## CsKGaCl5 (space group Imm2)
r2SCAN+D3(BJ)-ATM results
remark: doubtful: the cell and its end members may not have kept one structure
enthalpy of mixing ΔH_mix from the I4mm end members Cs2GaCl5 and K2GaCl5: 9.694 meV/atom